Simulation summary

| compound | space group | functional | result |
|---|---|---|---|
| hexagonal B$_{6}$Eu$_{2}$Rh$_{9}$ | #191 | PBE+U | formation energy -0.52 eV/atom |
| trigonal ordered Ga$_{0.5}$Al$_{0.5}$As$_{0.5}$Sb$_{0.5}$ | #156 | PBE | lowest optical phonon at the zone centre (negative if imaginary) 49.40 cm⁻¹ |